Calculated properties

| Formula | Symmetry | Theory | Remark | Mixing energy relative to HfZr$_4$N$_5$ and HfTi$_4$N$_5$ in the Immm structure [meV atom⁻¹] |
|---|---|---|---|---|
| HfZr$_2$Ti$_2$N$_5$ | No. 71 | r2SCAN+rVV10 | doubtful: it includes the strain energy of another functional's geometry | 34.79 |